{"formula": "a Si vacancy near the interface of SiO2 on Si(111)", "case": "0.9 Å into the Si from interface 1, at a site bonded to 1 O + 3 Si", "xc": "HSE06 hybrid DFT", "remark": "one site in one model; its rebonding leaves an atom further out short of a bond; a broken-symmetry spin state", "smallest Si-Si interatomic distance across the vacant site (charge state 0) [Å]": 2.53, "largest atomic Hirshfeld spin population, on Si, charge state 0 [μB]": -0.46}